Calculated properties

Cd3S2Se (space group P3m1, No. 156) was studied in Stillinger-Weber (force field) (remark: without LO-TO splitting), where its highest Γ-point phonon frequency equals 372 cm^-1. Within GGA-PBE, rock-salt titanium(IV) carbide (remark: without LO-TO splitting) is found to have a highest Γ-point phonon frequency of 515 cm^-1.